Calculated properties

Task: estimate the HSE06 result for a C_Si-O_N pair in β-Si3N4.
Answer: complex binding energy (E_F at the VBM, energy cost of separating the pair) 1.34 eV and complex binding energy (E_F at midgap, energy cost of separating the pair) 1.78 eV

Q: What does PBE0 give for Ge on Al's site next to N on O's site in alpha-Al2O3 (R-3c)?
A: The complex binding energy (Ge_Al^+ + N_O^+ -> (Ge_Al–N_O)^2+, energy cost of separating the pair) is -0.06 eV, the complex binding energy (Ge_Al^+ + N_O^0 -> (Ge_Al–N_O)^+, energy cost of separating the pair) is 0.40 eV, the complex binding energy (Ge_Al^+ + N_O^- -> (Ge_Al–N_O)^0, energy cost of separating the pair) is 1.37 eV and the complex binding energy (Ge_Al^- + N_O^- -> (Ge_Al–N_O)^2-, energy cost of separating the pair) is -0.27 eV.

Q: What does HSE06 give for a N_O-F_i pair in quartz (SiO2) (P3_221) (remark: N_O–F_i can rearrange into a lower defect; F_i can rearrange into a lower defect)?
A: The complex binding energy (E_F at midgap, energy cost of separating the pair) is 0.71 eV, the complex binding energy (E_F at the CBM, energy cost of separating the pair) is -1.10 eV and the complex binding energy (neutral defects, energy cost of separating the pair) is 2.70 eV.

Q: What does HSE06 give for B on C's site next to Sc on Si's site in 4H-SiC (P63mc) (remark: B_C–Sc_Si can rearrange into a lower defect)?
A: The complex binding energy (B_C^0 + Sc_Si^0 -> (B_C–Sc_Si)^0, energy cost of separating the pair) is 1.50 eV, the complex binding energy (B_C^0 + Sc_Si^- -> (B_C–Sc_Si)^-, energy cost of separating the pair) is 0.63 eV and the complex binding energy (B_C^- + Sc_Si^- -> (B_C–Sc_Si)^2-, energy cost of separating the pair) is -1.16 eV.

Q: What does HSE06 give for a Si_Ga-H_i pair in wurtzite GaN?
A: The complex binding energy (Si_Ga^+ + H_i^+ -> (Si_Ga–H_i)^2+, energy cost of separating the pair) is -0.36 eV and the complex binding energy (Si_Ga^+ + H_i^- -> (Si_Ga–H_i)^0, energy cost of separating the pair) is 0.67 eV.

Q: What does PBE0 give for C on N's site next to Mg on Al's site in wurtzite AlN (P63mc) (remark: C_N–Mg_Al(+4) can rearrange into a lower defect; C_N–Mg_Al(+4) may not be converged; C_N(+4) may not be converged)?
A: The complex binding energy (C_N^4+ + Mg_Al^0 -> (C_N–Mg_Al)^4+, energy cost of separating the pair) is 2.99 eV.

Q: What does HSE06 give for Au on Si's site next to Ga on Si's site in diamond cubic Si (Fd-3m)?
A: The complex binding energy (Au_Si^+ + Ga_Si^- + h⁺ -> (Au_Si–Ga_Si)^+, energy cost of separating the pair) is 1.26 eV, the complex binding energy (Au_Si^+ + Ga_Si^- -> (Au_Si–Ga_Si)^0, energy cost of separating the pair) is 1.05 eV, the complex binding energy (Au_Si^0 + Ga_Si^- -> (Au_Si–Ga_Si)^-, energy cost of separating the pair) is 0.57 eV and the complex binding energy (Au_Si^- + Ga_Si^- -> (Au_Si–Ga_Si)^2-, energy cost of separating the pair) is 0.16 eV.

Q: What does PBE0 give for a Nb_Hf-N_i pair in monoclinic HfO2 (remark: Nb_Hf–N_i(-2) can rearrange into a lower defect; Nb_Hf–N_i can rearrange into a lower defect; N_i(-3) can rearrange into a lower defect; the host may rearrange around N_i(-3); N_i can rearrange into a lower defect)?
A: The complex binding energy (Nb_Hf^+ + N_i^3- -> (Nb_Hf–N_i)^2-, energy cost of separating the pair) is 1.39 eV.